Simulation summary

## monoclinic As2Se3, 2D sheet, 2 ML
PBE+D3 results
CBM depth below vacuum: 3.5 eV

## tetragonal SrLaGaO4 (I4mm), (100) surface, 3.8 Å thick layer
PBEsol results
average nearest-neighbor distance ⟨dNN⟩: 2.103 Å
vertical distance between the film's topmost and bottommost nuclei: 2.669 Å
separation of the closest pair of atoms: 1.936 Å

## hcp Sc (P63/mmc), (0001) surface, 5.1 Å thick layer
LDA results
surface energy per unit area: 1.4 J/m^2

## tetragonal ordered ZnTe0.5Se0.25S0.25 (P-42m)
MACE-MPA-0 (machine-learned potential) results
GH: 22.54 GPa
Young's modulus (Voigt–Reuss–Hill average): 58.97 GPa
highest Γ-point phonon frequency of the simulation cell: 242.6 cm^-1
formation energy referenced to the P-43m phases of Zn4Te3Se and Zn4SeS3: 33.12 meV/atom
Poisson's ratio νH in the Hill approximation: 0.308
longitudinal wave velocity of the polycrystalline aggregate: 4.011 km/s

## hexagonal CoCu (P-6m2), (11-20) surface, 6.1 Å thick layer
PBEsol results
surface energy per unit area: 2.3 J/m^2

## hexagonal BN (P-6m2), 2D sheet, thickness 1 layer
revPBE results
CBM depth below vacuum: 1.1 eV
experimental value: BN (cubic, F-43m): electron affinity -0.3 eV

## ordered GaSe0.5S0.5, 2D sheet
LDA results
remark: doubtful
CBM depth below vacuum: 4.4 eV

## monoclinic ordered MoSe1.5Te0.5 (Cm)
PBE+D3(BJ) results
a-axis length: 26.66 Å
lattice constant b: 3.328 Å
c-axis lattice parameter: 5.754 Å
mass density: 7.411 g cm⁻³
average nearest-neighbor distance ⟨dNN⟩: 2.556 Å
lattice angle β of the conventional cell: 102.3 deg

## diamond-cubic Ge (Fd-3m), (111) surface, 16.6 Å film, hydrogen-capped
PBEsol results
CBM depth below vacuum: 4.2 eV

## trigonal MoNbAs2 (P-3m1), (10-10) surface, 5.8 Å thick layer
RPBE results
theoretical energy gap: 0.0 eV

## orthorhombic SnSi5Ge6 (Pmm2), Bi_Ge (site 4 of 4), 1-in-12 replacement
PET-OMAD-S (machine-learned potential) results
substitutional energy: 1.1 eV

## Na3LiS4 (P-6m2), (11-20) surface, 6.5 Å film
HSE06@PBE results
theoretical direct band gap: 2.372 eV

## ZrTaNbMo3C6 (Pm)
rSCAN results
N(E) within ~0.4 eV of EF: 0.400 states/eV per atom

## TaZrS4 (P2/m)
PBE+D3(BJ) results
mean S–neighbor distance (3 nearest neighbors): 2.510 Å

## trigonal Ti3SnS8 (P-3m1), S_i[0], cell size N_atoms = 36
PBE+D3(BJ) results
max. displacement of host atoms: 1.344 Å

## B2 CsH, (110) surface, 5.4 Å thick layer
PET-OMat-S (machine-learned potential) results
surface energy per unit area: 0.1 J/m^2